tungsten disulphide, PKA on the S sublattice, 2H polytype, bonded to 3 W, 150-atom cell at 0 K, at r2SCAN+rVV10's lattice, kicked along [0.7 0.3 -1 0.48], 31° from pointing at a bonded neighbour, on a line that passes 0.8 Å from the S atom 4.4 Å ahead, one trajectory after a recoil of 56.3 eV | r²SCAN molecular dynamics | t(E_pot,max): 83.1 fs | PKA displacement at the potential energy maximum: 6.47 angstrom | minimum S–S distance reached in the cell: 1.60 angstrom | S–W distance of closest approach in the simulation cell: 1.50 angstrom | minimum W–W distance reached in the cell: 2.24 angstrom